{"compound": "Ba-Pd-Zn compound BaPdZn", "space_group": "P213", "method": "r²SCAN", "mean net atomic charge of Ba from Bader analysis [e]": 1.21, "mean net atomic charge of Pd from Bader analysis [e]": -1.10, "mean net atomic charge of Zn from Bader analysis [e]": -0.11}
{"compound": "sodium cadmium gallium fluoride NaCdGaF6", "space_group": "P-31c", "method": "r²SCAN", "mean net atomic charge of Na from Bader analysis [e]": 0.90, "mean net atomic charge of Cd from Bader analysis [e]": 1.56, "mean net atomic charge of Ga from Bader analysis [e]": 2.20, "mean net atomic charge of F from Bader analysis [e]": -0.78}
{"compound": "La4CuGa", "space_group": "P21/m", "method": "r²SCAN", "mean net atomic charge of La from Bader analysis [e]": 0.80, "mean net atomic charge of Cu from Bader analysis [e]": -1.54, "mean net atomic charge of Ga from Bader analysis [e]": -1.68}
{"compound": "Pd-Be compound PdBe5", "space_group": "F-43m", "method": "r²SCAN", "mean net atomic charge of Pd from Bader analysis [e]": -3.19, "mean net atomic charge of Be from Bader analysis [e]": 1.42}